Simulation summary

P42/nmc Hf₀.₅Zr₀.₅O₂ containing 12.5 cation% Mo and compensating cation vacancies on 6.25% of the cation sites, stress-free, one quasi-random Zr14Hf12Mo4O64 cell
functional: r2SCAN+rVV10
remark: the tetragonal cell is distorted, and is tetragonal only on average
effective coordination number around Mo: 4.8
average bond length of Mo: 1.849 Å
effective coordination number around Hf: 6.6
average bond length of Hf: 2.130 Å
effective coordination number around Zr: 6.3
average bond length of Zr: 2.134 Å

reaction Rh(Me-amd)* + H* → Rh* + HMe-amd* on Si-terminated MnP-type RhSi(011) (axes b < a < c), HMe-amd: N,N'-dimethylacetamidine, Me-amd: N,N'-dimethylacetamidinate
functional: rev-vdW-DF2
remark: this method puts whole depositions too far uphill
reaction energy relative to isolated adsorbed species, without coadsorbate interactions: 0.44 eV

aluminium nitride, K_Al
functional: DD-RSH-CAM
zero-phonon line for electron capture in charge state -1: 3.56 eV
lattice relaxation energy for electron capture by the -1 charge state: 0.95 eV
mean phonon energy E_ph for capture of an electron by the -1 charge state: 75 meV
Huang–Rhys factor (lower bound) for electron capture in the -1 charge state: 12.6
classical barrier height E_b for radiationless electron capture at defect charge -1: 1.80 eV
PL band maximum ħω_max for radiative capture of a CBM electron in charge state -1: 2.62 eV

clean Cu(111), reaction EtI → I* + C2H5* (EtI = iodoethane), 0.88 nm² cell
functional: optB88-vdW//r2SCAN+rVV10
remark: r2SCAN+rVV10 missed its lab check on barriers
transition-state energy relative to the adsorbed state: 0.33 eV
saddle-point energy relative to the isolated reactants: -0.37 eV

cleavage of the Sc–O bond by aqueous HF₂⁻ in the Sc(OH)₂(H₂O)-OSc(OH)₂(H₂O) cluster model of Sc₂O₃, 3 further explicit waters, etchant at 1 mol/L, a path on which the metal first binds the new group
functional: ωB97M-V/C-PCM//B3LYP-D4
remark: this method missed its lab check; the change with temperature is unreliable; the metal has fewer neighbors than in many solids, so may react far more easily than its film; the metal may hold too few waters; ωB97M-V's barriers on metals are below measured ones; forms with a further bridge, which can be much lower, were left out
log10 of the per-bond transition state theory rate in s⁻¹ at 80 °C in 1 M etchant: 2.8

the reaction CH3N(CH3)CH2CHN(CH2)CH3* → CH3N(CH3)CH2CN(CH2)CH3* + H* on Al/Co-terminated CoAl(110)
functional: harmonic transition-state theory on rev-vdW-DF2
remark: this method missed its lab check on barriers
log₁₀ of the forward rate constant k_f (s⁻¹) at 200 °C: 8.4
log₁₀ of the forward rate constant k_f (s⁻¹) at 300 °C: 9.3
log₁₀ of the forward rate constant k_f (s⁻¹) at 400 °C: 10.0
lg(k_rev/s⁻¹) at 300 °C, site-normalised, unit coverages: 5.0

β-trisilicon tetranitride, Cᵢ, net spin 0 μB at charge +2 and 1 μB at charge +1
functional: HSE06 hybrid DFT
remark: such values missed their lab check
reorganisation energy λ for q = +2, starting at the q = +1 equilibrium geometry: 1.01 eV
Huang–Rhys factor in charge state +2, starting from the geometry of charge state +1: 21
effective phonon energy at charge +2, +2/+1 configuration coordinate: 41 meV
reorganisation energy λ for q = +1, starting at the q = +2 equilibrium geometry: 1.55 eV
Huang–Rhys factor in charge state +1, starting from the geometry of charge state +2: 29
effective phonon energy at charge +1, +2/+1 configuration coordinate: 48 meV

dehydrated amorphous SiO₂ with strained, exposed Si sites and 1.4 free OH/nm², Si atom (in C3H9Si; bonded to 3 C, and to O of the surface) of reacted SiHMe3 (split into C3H9Si (on O) and H (on Si)), coverage 0.69 per nm²
functional: PBEsol ΔSCF on r2SCAN+rVV10 geometries
remark: its lab check passed, but had no case like this; one small patch, and a learned potential made the glass; the surface is metastable, as it has a lower form; other products may be lower
Si 2p3/2 core-electron binding energy (CEBE) from the adsorbate-free substrate's vacuum level on a scale anchored to one measured line: 106.50 eV
Si 2p3/2 relative binding energy (substrate line set to zero): -2.07 eV

a-InGaZnO (In:Ga:Zn = 5:1:6), In atom (bonded to 6 O at 2.18 to 2.24 Å), defect-free, quenched sample 2
functional: HSE06 on r2SCAN geometries
remark: such values missed their lab check, which had only other elements; a learned potential made the glass
¹¹⁵In NMR quadrupolar coupling parameter C_Q: 121 MHz

hexagonal lanthanum(III) oxide, (Oᵢ + Hᵢ) complex, charge 0, spin 1/2, about Cs symmetry, nucleus: La with 8 O at 2.34 to 3.02 Å, 2.39 Å from the atom with the most spin
functional: HSE06 hybrid DFT
remark: this charge is never the stable one; the isotropic part lacks core polarization
eigenvalue of the ¹³⁹La hyperfine interaction tensor with the smallest absolute value: -19.3 MHz
intermediate-magnitude principal value of the ¹³⁹La hyperfine tensor: -19.5 MHz
principal ¹³⁹La hyperfine coupling of largest magnitude: -20.8 MHz

the gas-phase dissociative ionization e⁻ + TaF4(NH2) → TaF3(NH2) + F⁺ + 2 e⁻
functional: r2SCAN-D4//ωB97X-D3(BJ)
remark: not checked against measurements
E_th (thermochemical, 0 K): 23.86 eV

diamond (carbon), (O_C + N_C) complex, charge -1, atom: C with 1 O at 1.37 Å and 3 C at 1.51 to 1.58 Å, 1.4 Å from the defect
functional: r2SCAN ΔSCF
remark: such values missed their lab check
C 1s binding energy shift with respect to the pristine bulk: 0.51 eV
initial-state component of the carbon 1s XPS chemical shift, referenced to the defect-free host: 0.45 eV
final-state contribution to the C 1s core-level shift relative to the perfect crystal: 0.06 eV

Hf₀.₅Zr₀.₅O₂ (polar orthorhombic Pca2₁) doped with Al on 6.25% of the cation sublattice and charge-balanced by vacancies on 1.56% of O sites, (111) film at -2% biaxial strain, one quasi-random Hf15Zr15Al2O63 cell, single domain, axis 1 the long one and 3 along the polarization as counted from fluorite
functional: r2SCAN meta-GGA
remark: not checked against measurements; the polar phase is strongly distorted
substrate-clamped piezoelectric constant d33,f in the out-of-plane direction: -6.00 pm/V

Si3H8 adsorbed on Si-terminated HfSi(210) (axes b < c < a)
functional: r2SCAN+rVV10//rev-vdW-DF2
remark: the same calculation in rev-vdW-DF2 missed its lab check; an adsorbate has partly split
E_ad (negative = bound): -2.62 eV
E_f (vs. SiH₄(g), H₂(g)): -2.43 eV

single Na atom on freestanding monolayer h-BN with a divacancy
functional: rev-vdW-DF2 on r2SCAN+rVV10 geometries
remark: the same calculation in r2SCAN+rVV10 missed its lab check
E_sheet + E_free atom − E_sheet+atom at the most stable site: 3.57 eV
transition-state energy for penetration relative to the free atom: -1.48 eV
energy of the lowest-energy site referenced to the adatom on the pristine sheet: -3.42 eV
energy at the top of the pass-through path measured from the adatom state on the pristine monolayer: -1.33 eV

a shorted capacitor of wurtzite Al0.67Sc0.33N (0001) between Al(111) electrodes, 8 cation planes thick, ordered alloy with zigzag chains of the rarer cation, fcc Al strained to fit the film, abrupt single-domain model, with 1/3 N removed and 1/3 O added for each outermost cation at its top interface, polarized toward the top interface, planes counted from the interface that the polarization points away from
functional: r2SCAN+rVV10
remark: not checked against measurements; an electrode reconstructed
avg. cation Bader charge, cation plane no. 1: 2.22 e
avg. cation Bader charge, cation plane no. 2: 2.23 e
avg. cation Bader charge, cation plane no. 3: 2.22 e
avg. cation Bader charge, cation plane no. 4: 2.23 e
avg. cation Bader charge, cation plane no. 5: 2.23 e
avg. cation Bader charge, cation plane no. 6: 2.23 e